Computed values

Compound & Space group & System & Theory & Remark & Result \\
\hline
NiBe3(100) slab & I4/mmm, #139 & 7.8 Å thick film & DFT-r2SCAN & - & DOS within ~0.2 eV of E_F 0.276 states/eV per atom \\
AlB2N2P & Imm2 & neutral N vacancy (next to 4 B), 30-atom cell, from the pure elements & revTPSS & doubtful: it includes the strain energy of another functional's geometry & formation enthalpy 3.85 eV \\